Ca2GeS4 (P21), N substituting for S (site 3 of 4), 1 in 16 / BEEF-vdW / total spin magnetic moment of the cell: 1 μB / maximum site-projected spin moment: 0.518 μB
LiVSi₂O₆ pyroxene / HISS / maximum site-projected spin moment: 1.656 μB
TiTa₅Ge₃ (#146) / PBEsol / formation energy: 0.01 eV per atom
Rb3TaSe2Po2 (Fmm2), (110) surface, 8.5 Å film / HSE12 (remark: doubtful: it includes the strain energy of another functional's geometry) / surface energy: 0.14 J/m²
MgZr4Cu (P4/mmm), (110) surface, 8.8 Å film / HISS (remark: doubtful: it includes the strain energy of another functional's geometry) / surface energy: 1.75 J/m²
Li₂MgIn(110) slab (#225), 11.7 Å thick film / HSE06 / work function φ: 3.80 eV
ordered In₀.₅Ga₀.₅As (#121), neutral point defect Vac_As (next to 1 Ga and 3 In), 32-site supercell, all Δμ = 0 relative to the elemental phases / r2SCAN+D3(BJ) / ΔEf: 2.75 eV
CaRuGa₂ (#166), neutral point defect Vac_Ca, 32-site supercell, all Δμ = 0 relative to the elemental phases / PBEsol / ΔEf: 3.14 eV
AuZn (P213), neutral H interstitial, 32-atom cell, Zn-rich / r²SCAN / ΔEf: 0.98 eV
RhPt₄ (#87) / PBEsol / volume per atom: 14.7 Å³ per atom
Cu2C3S3 (P-1) / r²SCAN / density of states N(E) averaged over approximately EF ± 0.4 eV: 0.210 states/eV per atom
YPt₂Al (#166) / r²SCAN / a: 4.328 angstrom / c lattice constant: 14.10 angstrom / volumetric mass density: 11.02 g cm⁻³ / mean nearest-neighbor separation: 2.686 angstrom / smallest interatomic separation: 2.582 angstrom
Sc₂Sb₂Se₃Te₃ (#8), 2D sheet, 3-layer-thick film / r2SCAN+rVV10 (remark: doubtful) / work function φ: 4.05 eV
BaHfAu₂Ga₂ (#187) / HISS+SOC / density of states N(E) averaged over approximately EF ± 0.2 eV: 0.367 states/eV per atom
Cd₆S₂Se₃Te (#157) / TM (remark: doubtful: it includes the strain energy of another functional's geometry) / formation energy: -0.51 eV per atom
Mg₃TiRh₄ (#123), point defect Pd_Rh, site fraction 1/16 / MS-PBEl / density of states N(E) averaged over approximately EF ± 0.4 eV: 0.364 states/eV per atom
PtCu (I41/amd), (001) surface, 20.9 Å film / MEAM (force field) / surface energy: 2.01 J/m²
Rb2RhCo2S4 (Fmmm), (110) surface, 9.8 Å film / PBEsol / net magnetic moment μ: 0.44 μB/atom
EuAg₄In₈ (#12), point defect Au_Ag, site fraction 1/8 / PBEsol / a: 11.46 angstrom / length of lattice vector b: 9.923 angstrom / c lattice constant: 5.796 angstrom / ⟨dNN⟩ (dopant site, 10-fold coordination): 2.952 angstrom / relative change in volume per atom: 0.034 %
Ni4CoAu2In3 (Pm) / BLYP / density of states N(E) averaged over approximately EF ± 0.4 eV: 0.874 states/eV per atom / DOS spin polarization near EF: -34.90 % / maximum site-projected spin moment: 1.631 μB
Hg2Mo2NiIr3 (I4mm) / PET-OMat-S (machine-learned potential) / speed of sound (shear waves, polycrystal): 2.127 km s⁻¹ / Debye temperature from elastic constants: 282.3 K
Ta₅W₄Ru, (110) slab, ~9 Å thick / HSE06 / theoretical band gap: 0.00 eV
Cu2In2Se3S (C2) / HSE06 / volume per atom: 24.0 Å³ per atom
MgZn₃SeTe₃(010) slab (#8), 6.4 Å thick film / LDA / CBM depth below vacuum: 3.73 eV
Mg3BN3 (P63/mmc), Cr substituting for B, 1 in 8 / r²SCAN (remark: doubtful) / substitution energy E_sub: 4.04 eV
Ag2SnS2Se (Cmc21) / PBEsol / lowest optical phonon frequency at Γ (imaginary shown as negative): 25.30 1/cm
Ga₃TeSeS (#8) / LDA / direction-averaged hole mass mh (harmonic mean): 0.252 m0
Hf3AuN (Pm-3m), neutral Au-on-Hf antisite, 40-atom cell, from the pure elements / MACE-MPA-0 (machine-learned potential) / ΔEf: 1.62 eV
Li₅HF₄ (#166) / PBEsol / theoretical largest energy gap near the Fermi level: 5.079 eV / theoretical gap between the highest occupied and lowest unoccupied levels: 5.079 eV
NpAsTe(100) slab (#129), 6.1 Å thick film / PET-OMat-S (machine-learned potential) / surface energy: 0.89 J/m²
BaSr₂Zn (#12), neutral point defect Vac_Zn, 32-site supercell, all Δμ = 0 relative to the elemental phases / HSE06 (remark: doubtful: it includes the strain energy of another functional's geometry) / ΔEf: 0.72 eV
nickelous oxide (#166), point defect Mn_Ni, site fraction 1/14 / PBEsol / total spin magnetic moment of the cell: 3 μB / maximum site-projected spin moment: 3.842 μB